| crystal | space group | case | functional | remark | result |
|---|---|---|---|---|---|
| monoclinic Rb2Ag(SCN)3 | P21/c, no. 14 | (010) slab, Rb-terminated, with N beneath, from the bulk band edges | HSE06 | - | ionization energy 5.22 eV |
| monoclinic HfO2 | - | sulfur-vacancy pair (S_O–Vac_Hf) | r²SCAN | S_O–v_Hf(0) can rearrange into a lower defect; S_O–v_Hf can rearrange into a lower defect; the host may rearrange around v_Hf(0) | binding energy (positive if they attract) (S_O(0) + v_Hf(0) → S_O–v_Hf(0)) 7.28 eV |
| monoclinic TiSnO4 | Cm, no. 8 | oxygen-site nitrogen (N_O), crystallographic site 2a located at 0.79, 0, 0.45 | r2SCAN with HSE06 band edges | - | unpaired electrons (charge +3) 0.00; unpaired electrons (charge +1) 0.00; unpaired electrons (charge 0) 1; unpaired electrons (charge -1) 0.00 |
| cubic ZnBe3Se4 | P-43m, no. 215 | zinc-site aluminum (Al_Zn) | r2SCAN with HSE06 band edges | - | zero phonon line (hole capture at charge -1) 3.27 eV; relaxation energy (hole capture at charge -1) 0.93 eV; mean phonon energy (hole capture at charge -1) 36 meV; classical barrier to nonradiative capture (hole capture at charge -1) 1.47 eV; emission peak if radiative (hole capture at charge -1) 2.34 eV; emission width at 300 K (hole capture at charge -1) 0.56 eV |
| monoclinic Ca2ScWO6 | P21/c, no. 14 | (001) slab, terminated by 2 O, with ScW beneath, from the bulk band edges | HSE06 | - | electron affinity 2.60 eV |
| Hf3GeO8 | P-43m | interstitial Ge | r2SCAN with HSE06 band edges | - | transition level above valence band (+4/+2) 3.20 eV; transition level below conduction band (+4/+2) 2.90 eV; transition level above valence band (+2/0) 3.64 eV; transition level below conduction band (+2/0) 2.46 eV; transition level above valence band (0/-1) 3.99 eV; transition level below conduction band (0/-1) 2.12 eV |
| orthorhombic Rb2Pd3Se4 | Fddd, no. 70 | palladium self-interstitial (Pd_i), growth conditions giving the lowest defect formation energy | r2SCAN+rVV10 with HSE06 band edges | further charges may be stable | formation energy with Fermi level in mid gap 0.79 eV |
| In2SeS2 | I41md | (101) surface, ending in half a plane of In over Se and, on the other side, ending in half a plane of In over 3 S | r2SCAN+rVV10 | - | mean surface energy 0.59 J/m²; mean tensile surface stress averaged over directions 0.2 N/m |